Calculated properties

r2SCAN meta-GGA gives HfCrRh14 [P4/mmm] a ΔHf of -0.20 eV atom⁻¹.
r2SCAN meta-GGA gives Ce₂AcNpO₈ [Pmmm, no. 47] a ΔHf of -3.60 eV atom⁻¹.